First-principles data

DFT-PBE gives orthorhombic TiBe$_3$ (Immm, #71) an average distance from Ti to its 12 nearest neighbors of 2.558 angstrom.

DFT-PBEsol predicts that TiNb2TaAl8 (Cm) has an average distance from Ti to its 12 nearest neighbors of 2.826 angstrom and an average distance from Nb to its 12 nearest neighbors of 2.838 angstrom.

DFT-PBEsol gives monoclinic Ti$_4$AuZn (C2/m, #12) an average distance from Ti to its 12 nearest neighbors of 2.853 angstrom.

DFT-PBEsol gives Ti3TaAl8 (Cm) an average distance from Ti to its 12 nearest neighbors of 2.815 angstrom.